Within PBE+D3(BJ), a sheet of SnGeSb4Se8 is found to have a mean distance to the closest neighbouring atom of 2.773 Å, an out-of-plane distance between the outermost atoms of 10.61 Å, a unit-cell parameter a of 3.993 Å, a b-axis length of 6.919 Å and an average of the 6 shortest interatomic distances from the Sb site of 2.884 Å. Gd1 Ni5 (#191) was studied in r²SCAN+rVV10, where its mean density of states in a window of roughly ±0.2 eV centred on E_F equals 0.727 states/eV per atom and its spin polarization near the Fermi level equals -46.99 %.